Simulation summary

diamond-cubic Ge (space group Fd-3m, #227), defect pair of a lithium interstitial and substitutional tin, at the measured lattice, charge +1, C2v symmetry, atom: the defect's Li, with 9 Ge and 1 Sn as neighbours by r2SCAN meta-GGA => on-site IFC along the stiffest principal axis (rest of the lattice fixed) 3.32 eV/Å², intermediate principal value of the onsite force-constant tensor Φii (all other atoms clamped) 3.17 eV/Å², lowest eigenvalue of the single-atom Hessian (all other atoms frozen) 2.92 eV/Å²
zinc-blende ZnS (space group F-43m), P on S's site, charge -1, Td symmetry, atom: the defect's P, with 4 Zn as neighbours by r2SCAN meta-GGA => on-site IFC along the stiffest principal axis (rest of the lattice fixed) 14.2 eV/Å², intermediate principal value of the onsite force-constant tensor Φii (all other atoms clamped) 14.2 eV/Å², lowest eigenvalue of the single-atom Hessian (all other atoms frozen) 14.2 eV/Å²
C (space group Fd-3m, #227), defect pair of substitutional oxygen and substitutional magnesium, charge -2, Cs symmetry, atom: the defect's O, with 2 C and 1 Mg as neighbours by r2SCAN meta-GGA => on-site IFC along the stiffest principal axis (rest of the lattice fixed) 55.5 eV/Å², intermediate principal value of the onsite force-constant tensor Φii (all other atoms clamped) 52.2 eV/Å², lowest eigenvalue of the single-atom Hessian (all other atoms frozen) 12.2 eV/Å²
A-type La2O3, defect pair of substitutional aluminum on the lanthanum site and substitutional aluminum on the lanthanum site, charge 0, Ci but nearly C2h symmetry, atom: the other of the defect's two Al, with 4 O and 1 Al as neighbours by r2SCAN meta-GGA => on-site IFC along the stiffest principal axis (rest of the lattice fixed) 28.8 eV/Å², intermediate principal value of the onsite force-constant tensor Φii (all other atoms clamped) 27.6 eV/Å², lowest eigenvalue of the single-atom Hessian (all other atoms frozen) 16.3 eV/Å²